gallium zinc oxide (amorphous, 2 Ga per 1 Zn), O vacancy holding one H (charge 0; as H on metal; the missing O was bonded to 2 Ga and 1 Zn; nearest metals Ga at 1.8 Å, Zn at 2.0 Å, Ga at 2.4 Å, Ga at 2.6 Å and Zn at 3.2 Å); HSE06 (remark: not checked against measurements; a learned potential made the glass; it may ionize in a larger cell); relative energy referenced to the average of the two adjacent charge states (if positive, not stable at any Fermi level) 0.38 eV